First-principles data

Crystal; Space group; Case; Functional; Remark; Surface energy γ [J m-2]
Rh4PtGa5; P4/mmm; (110) surface, 8.3 Å film; r2SCAN+SOC; doubtful: it includes the strain energy of another functional's geometry; 1.4
GdS2; P21/c; (001) surface, 15.5 Å film; PET-OMat-S+D3(BJ) (machine-learned potential); -; 1.1
Ca2Cu3; P-3m1, no. 164; (10-10) face, thickness t = 10.6 Å; PET-MAD-S 1.6 (machine-learned potential); -; 1.1
BaPdZn2; Cmcm, no. 63; (001) face, thickness t = 3.8 Å; PBEsol; -; 0.8
Fr2WBr6; Fm-3m, no. 225; (111) face, thickness t = 6.2 Å; PBEsol; -; 0.1
Ti3Ir2NiInAl2; Amm2, no. 38; (010) face, thickness t = 6.2 Å; r2SCAN+rVV10; -; 3.0
hexagonal Gd2O3; P-3m1, no. 164; (0001) face, thickness t = 17.5 Å; r²SCAN; doubtful: it includes the strain energy of another functional's geometry; 0.9
Ba2NiO4; I4/mmm, no. 139; (001) face, thickness t = 6.4 Å; MACE-MPA-0 (machine-learned potential); -; 0.4
Sc2Ni6Si; C2/m; (100) surface, 8.3 Å film; SevenNet-l3i5 (machine-learned potential); -; 1.6
HfZr2Ti2N5; I4mm, no. 107; (110) face, thickness t = 4.4 Å; SevenNet-l3i5 (machine-learned potential); -; 1.2
Li2Nb2Se3S; P3m1, no. 156; (11-20) face, thickness t = 3.4 Å; r2SCAN+D3(BJ)-ATM; -; 1.2
CaSb; P63/mmc, no. 194; (11-20) face, thickness t = 14.2 Å; MACE-MPA-0 (machine-learned potential); -; 0.7